MoHCp adsorbed on Si-terminated Mo5Si3(110) by r2SCAN+rVV10//rev-vdW-DF2 (remark: the same calculation in rev-vdW-DF2 missed its lab check) -> reaction energy of formation from solid molybdenum, gaseous CH4 and gaseous H2 4.28 eV
reaction IrO(Cp)* → Ir(Cp)* + O* on Ir(100) by harmonic transition-state theory on optB88-vdW//rev-vdW-DF2 (remark: the same calculation in rev-vdW-DF2 missed its lab check on barriers) -> log10(k_rev/s⁻¹) at 300 °C, per site at unit coverages 3.7